Computed values

At the r2SCAN level, ReSSe in P6_3mc, #186 shows a density of states within about 0.2 eV of the Fermi level of 0.697 states/eV per atom.
According to r2SCAN+rVV10, ReSTe in R3m, #160 has a density of states within about 0.2 eV of the Fermi level of 0.790 states/eV per atom, a mean Fermi velocity of 2.897 10⁵ m/s, a shear modulus (Hill average) of 19.54 GPa, a Young's modulus (Hill average) of 51.33 GPa, an elastic constant C11 of 115.5 GPa and an elastic constant C12 of 22.53 GPa.
According to r2SCAN, Pb2SnGe in P-4m2, #115 (uniaxial strain ∥ [110]: -3%, transverse dimensions constant) has a density of states within about 0.2 eV of the Fermi level of 0.159 states/eV per atom, a mean Fermi velocity of 6.683 10⁵ m/s, an energy relative to the unstrained cell of 5.617 meV/atom and a uniaxial stress, positive in tension of -1.663 GPa.
According to PBE, Zr3NbC4 in R-3m, #166 has a density of states within about 0.2 eV of the Fermi level of 0.272 states/eV per atom.
According to r2SCAN+rVV10, IrZr in Pm-3m has a density of states within about 0.2 eV of the Fermi level of 0.876 states/eV per atom and a mean Fermi velocity of 6.138 10⁵ m/s.
According to PBE, fcc In has a density of states within about 0.2 eV of the Fermi level of 0.476 states/eV per atom, a mean Fermi velocity of 13.84 10⁵ m/s, a shear modulus (Hill average) of 2.96 GPa, a Young's modulus (Hill average) of 8.65 GPa, an elastic constant C11 of 36.50 GPa and an elastic constant C12 of 35.86 GPa. Measurements on In (A6, I4/mmm) find a shear modulus of 3.68 GPa. Measurements on In (I4/mmm) find a Young's modulus of 11 GPa (293 K).
At the PBE level, Pt2AgCu3 in Pm, #6 shows a density of states within about 0.2 eV of the Fermi level of 0.360 states/eV per atom.
At the WC level, CoAg2Cu in Pmm2, #25 (+3% biaxial strain parallel to (001)) shows a density of states within about 0.2 eV of the Fermi level of 1.014 states/eV per atom, a spin polarisation near the Fermi level of -71.25 % and a largest spin moment on one atom of 1.640 μB.